freestanding (101)-oriented tetragonal HfO2 (P42/nmc) thin film with a thickness of 6 cation layers, indexed on a 3.6 × 3.6 × 5.2 Å cell, bare, doped with 2 Al for Hf and 1 O vacancy per 45 Å² cell, dopants in the outermost cation layer
functional: LDA on r2SCAN+rVV10 geometries
remark: the same calculation in r2SCAN+rVV10 missed its lab check; the doped film is only metastable; the doped film is only metastable with the dopants in the middle
E_seg (referenced to the film center, negative if favorable): -0.508 eV per Al